Calculated properties

When Sm6TaO12 (R-3) is calculated with TM, the net spin moment is 1.53 μB per atom. When β-RbCuC2 is calculated with r²SCAN, the absorption edge at α = 10 μm⁻¹ is 2.266 eV, the reflectance at 589 nm is 19.43 %, the index of refraction at 589 nm is 2.564, the extinction coefficient at 589 nm is 0.167, the index of refraction at 193 nm is 1.528 and the extinction coefficient at 193 nm is 0.348. When YScFe2CGe2 (#8) is calculated with PET-OMat-S (machine-learned potential), the compression modulus is 118 GPa. When Ba2RuCdN (#123) is calculated with HSE06, the formation enthalpy is -0.29 eV/atom.